Simulation summary

Task: estimate the HSE06 result for FeHf₂N [R3̄m, no. 166].
Answer: theoretical energy gap 0.00 eV